With r2SCAN+D3(BJ), we obtain for the (11-20) hexagonal Ba2Ag2PBi surface (P-6m2) (4.7 Å slab) (remark: doubtful: it includes the strain energy of another functional's geometry) a surface energy per unit area of 0.75 J/m^2.